Computed values

sulfur–iodine neutral-atom pair in isolation, lowest electronic state found, unrestricted calculation by scalar-relativistic r²SCAN -> number of unpaired electrons (nα − nβ) at r = 0.25 Å 1, number of unpaired electrons (nα − nβ) at r = 0.3 Å 3, number of unpaired electrons (nα − nβ) at r = 0.35 Å 1, number of unpaired electrons (nα − nβ) at r = 0.4 Å 1, number of unpaired electrons (nα − nβ) at r = 0.45 Å 1, number of unpaired electrons (nα − nβ) at r = 0.5 Å 3
aluminum–vanadium neutral-atom pair in isolation, lowest electronic state found, unrestricted calculation by scalar-relativistic PBE0 (remark: unlike r2SCAN's) -> number of unpaired electrons (nα − nβ) at r = 0.8 Å 2